Simulation summary

Task: estimate the SevenNet-l3i5 (machine-learned potential) result for trigonal SnHg₃STe₃ [P3m1] (remark: without LO-TO splitting).
Answer: top zone-centre optical mode 163 cm-1